Computed values

1. La$_{4}$Co$_{2}$ZnCd$_{2}$ (Pm), -1.5% isotropic strain within the (001) plane: r²SCAN lattice parameter a 7.435 Å, lattice constant b 3.799 Å, unit cell dimension c 8.246 Å, crystallographic density D$_{x}$ 7.247 g/cm3, mean nearest-neighbour distance 2.755 Å, shortest Cd–neighbor distance in the first coordination shell 2.932 Å
2. Ga$_{3}$Al$_{2}$N$_{4}$P (R3m), uniaxial [0001] strain of -1.2%: r²SCAN lattice parameter a 3.269 Å, unit cell dimension c 40.26 Å, crystallographic density D$_{x}$ 4.680 g/cm3, mean nearest-neighbour distance 1.948 Å, shortest Ga–neighbor distance in the first coordination shell 1.931 Å, maximum distance from Ga to its first-shell neighbors 1.987 Å
3. Ge$_{3}$Si$_{4}$C$_{5}$ (P3m1): r²SCAN lattice parameter a 3.052 Å, unit cell dimension c 18.82 Å, crystallographic density D$_{x}$ 4.269 g/cm3, mean nearest-neighbour distance 1.945 Å
4. Cr$_{4}$SbP$_{7}$ (P1), under 5 GPa: r²SCAN lattice parameter a 4.424 Å, lattice constant b 6.116 Å, unit cell dimension c 6.424 Å, crystallographic density D$_{x}$ 5.755 g/cm3, mean nearest-neighbour distance 2.314 Å, shortest Sb–neighbor distance in the first coordination shell 2.349 Å